Computed values

## wurtzite ZnO (space group P63mc), P_Zn
HSE06 results
remark: this charge state isn't settled
nearest-neighbour P–O distance, charge state +3: 1.56 Å
off-center displacement of P (charge state +3): 0.01 Å

## wurtzite BeO, P_i
r2SCAN results
remark: this charge state isn't settled
nearest-neighbour P–O distance, charge state +5: 1.54 Å
nearest-neighbour P–O distance, charge state +1: 1.66 Å
nearest-neighbour P–O distance, charge state 0: 1.59 Å
nearest-neighbour P–O distance, charge state -1: 1.62 Å

## tetragonal BaTiO3, P_Ba
HSE06 results
remark: the perfect host is probably unstable at 0 K; this charge state isn't settled
nearest-neighbour P–O distance, charge state +3: 1.45 Å
off-center displacement of P (charge state +3): 1.25 Å
nearest-neighbour P–O distance, charge state +1: 1.66 Å
off-center displacement of P (charge state +1): 1.14 Å

## monoclinic HfO2 (space group P21/c), P_Hf
DD-RSH-CAM results
nearest-neighbour P–O distance, charge state +1: 1.51 Å
off-center displacement of P (charge state +1): 0.68 Å
nearest-neighbour P–O distance, charge state -1: 1.63 Å
off-center displacement of P (charge state -1): 0.60 Å

## polar orthorhombic ZrO2, P_Zr
r2SCAN results
nearest-neighbour P–O distance, charge state +1: 1.54 Å
off-center displacement of P (charge state +1): 0.77 Å
nearest-neighbour P–O distance, charge state -1: 1.64 Å
off-center displacement of P (charge state -1): 0.59 Å

## LiNbO3-type LiTaO3, P_Li
r2SCAN results
nearest-neighbour P–O distance, charge state +4: 1.71 Å
off-center displacement of P (charge state +4): 0.30 Å
nearest-neighbour P–O distance, charge state +2: 1.61 Å
off-center displacement of P (charge state +2): 1.25 Å

## B-Ta2O5 (space group C2/c), P_i
r2SCAN results
nearest-neighbour P–O distance, charge state +5: 1.54 Å
nearest-neighbour P–O distance, charge state +3: 1.54 Å
nearest-neighbour P–O distance, charge state -1: 1.86 Å
nearest-neighbour P–O distance, charge state -3: 2.39 Å

## anatase (TiO2), P_O
DD-RSH-CAM results
remark: this charge state isn't settled
nearest-neighbour P–O distance, charge state +7: 1.57 Å
off-center displacement of P (charge state +7): 1.87 Å
nearest-neighbour P–O distance, charge state +5: 1.55 Å
off-center displacement of P (charge state +5): 1.45 Å
nearest-neighbour P–Ti distance, charge state -1: 2.26 Å
off-center displacement of P (charge state -1): 0.70 Å

## cubic Y2O3 (space group Ia-3), P on Y's site, on the 24d site with 6 O neighbours at a mean 2.28 Å
HSE06 results
nearest-neighbour P–O distance, charge state +2: 1.56 Å
off-center displacement of P (charge state +2): 0.43 Å
nearest-neighbour P–O distance, charge state 0: 1.66 Å
off-center displacement of P (charge state 0): 0.47 Å

## Pb2ZrTiO6 (space group R3m), P_Pb, site 3a, first coordination shell 9 × O, average site–O distance 2.77 Å
HSE06 results
remark: this charge state isn't settled
nearest-neighbour P–O distance, charge state +3: 1.51 Å
off-center displacement of P (charge state +3): 1.10 Å
nearest-neighbour P–O distance, charge state +1: 1.64 Å
off-center displacement of P (charge state +1): 0.79 Å
nearest-neighbour P–O distance, charge state 0: 1.64 Å
off-center displacement of P (charge state 0): 0.77 Å

## trigonal LiNbO3, P_O
HSE06 results
nearest-neighbour P–O distance, charge state +5: 1.52 Å
off-center displacement of P (charge state +5): 1.43 Å
nearest-neighbour P–O distance, charge state +3: 1.62 Å
off-center displacement of P (charge state +3): 1.40 Å
nearest-neighbour P–Nb distance, charge state -1: 2.23 Å
off-center displacement of P (charge state -1): 0.38 Å

## HfZrO4 (space group P21), P_i, alloy with ordered site occupancies
HSE06 results
nearest-neighbour P–O distance, charge state +5: 1.68 Å
nearest-neighbour P–O distance, charge state +3: 1.57 Å
nearest-neighbour P–O distance, charge state +1: 1.65 Å
nearest-neighbour P–O distance, charge state -1: 1.69 Å

## quartz (SiO2) (space group P3221), P_Si
DD-RSH-CAM results
nearest-neighbour P–O distance, charge state +1: 1.50 Å
off-center displacement of P (charge state +1): 0.04 Å
nearest-neighbour P–O distance, charge state -1: 1.57 Å
off-center displacement of P (charge state -1): 0.21 Å

## cubic SrTiO3 (space group Pm-3m), P_Sr
HSE06 results
remark: this charge state isn't settled
nearest-neighbour P–O distance, charge state +3: 1.50 Å
off-center displacement of P (charge state +3): 1.10 Å
nearest-neighbour P–O distance, charge state +1: 1.66 Å
off-center displacement of P (charge state +1): 1.01 Å

## cubic Sc2O3 (space group Ia-3), P_O
DD-RSH-CAM results
nearest-neighbour P–O distance, charge state +5: 1.56 Å
off-center displacement of P (charge state +5): 2.16 Å
nearest-neighbour P–O distance, charge state +1: 1.72 Å
off-center displacement of P (charge state +1): 0.93 Å
nearest-neighbour P–Sc distance, charge state -1: 2.31 Å
off-center displacement of P (charge state -1): 0.45 Å

## sinoite (Si2ON2), P_i
HSE06 results
nearest-neighbour P–O distance, charge state +3: 1.71 Å
nearest-neighbour P–O distance, charge state +2: 1.79 Å
nearest-neighbour P–N distance, charge state +1: 1.94 Å
nearest-neighbour P–O distance, charge state 0: 1.52 Å
nearest-neighbour P–O distance, charge state -1: 1.57 Å
nearest-neighbour P–Si distance, charge state -3: 2.28 Å

## rutile GeO2, P_i
DD-RSH-CAM results
nearest-neighbour P–O distance, charge state +5: 1.51 Å
nearest-neighbour P–O distance, charge state +3: 1.57 Å
nearest-neighbour P–O distance, charge state +1: 1.72 Å
nearest-neighbour P–O distance, charge state -1: 1.57 Å

## cassiterite (SnO2), P_Sn
HSE06 results
nearest-neighbour P–O distance, charge state +1: 1.77 Å
off-center displacement of P (charge state +1): 0.00 Å